Simulation summary

V4Pd (100) surface (space group Fmmm), 9.2-Å-thick slab
functional: PBEsol
work function: 4.00 eV

Rb2MnCl5Br (space group I4mm), neutral Cl antisite on the Br site, 36-site supercell, all Δμ = 0 relative to the elemental phases
functional: PBEsol
E_f: -0.30 eV

Mg2NiGa3, (010) slab, thickness ≈ 8 Å, indices referred to the ordered cell
functional: r²SCAN
work function: 3.93 eV

Y6As2Sb3Bi (space group P-1), neutral Y vacancy (next to 2 As, 1 Bi and 3 Sb), 36-atom cell
functional: PBEsol
electronic density of states near the Fermi level (within about 0.4 eV): 0.313 states/eV per atom